DFT results

We ran PW91 on a tripotassium phosphide(0001) slab [P63/mmc, No. 194] (10.1 Å film) and found that its calculated energy gap is 0.29 eV. When a manganese aluminium boride MAB phase(100) slab (5.7 Å film) is calculated with GGA-PBEsol, the density of states within about 0.2 eV of the Fermi energy is 0.545 states/eV per atom, the spin polarization near the Fermi level is -23.37 % and the maximum site-projected spin moment is 2.023 Bohr magnetons.